Task: estimate the HSE06 result for the (010) surface plane of alpha-WP2 (4.7 Å thick film) (remark: doubtful: it includes the strain energy of another functional's geometry).
Answer: surface energy per unit area 2.10 J m-2

Task: estimate the r2SCAN+SOC result for the (110) surface plane of Ag2HgGeS2Se2 (Fmm2, No. 42) (8.6 Å thick film) (remark: doubtful: it includes the strain energy of another functional's geometry).
Answer: surface energy per unit area 0.49 J m-2

Q: What does r2SCAN give for the (110) surface plane of Ti2TaFe (P4/mmm, No. 123) (8.4 Å thick film)?
A: The surface energy per unit area is 2.36 J m-2.

Task: estimate the MACE-MPA-0 (machine-learned potential) result for the (010) surface plane of Pb5CdSe6 (C2/m, No. 12) (6.4 Å thick film).
Answer: surface energy per unit area 0.36 J m-2

Task: estimate the r2SCAN-L result for the (11-20) surface plane of Ti6Ta2Mo (P-3, No. 147) (15.7 Å thick film) (remark: doubtful: it includes the strain energy of another functional's geometry).
Answer: surface energy per unit area 2.12 J m-2

Q: What does r2SCAN give for the (100) surface plane of TiGeO4 (I-4m2, No. 119) (5.6 Å thick film)?
A: The surface energy per unit area is 0.88 J m-2.

Task: estimate the r2SCAN result for the (110) surface plane of Ag4CuZn5 (P4/mmm, No. 123) (6.3 Å thick film).
Answer: surface energy per unit area 1.11 J m-2

Q: What does PBEsol give for the (110) surface plane of Nb4CrN5 (I4/m, No. 87) (9.7 Å thick film)?
A: The surface energy per unit area is 2.01 J m-2.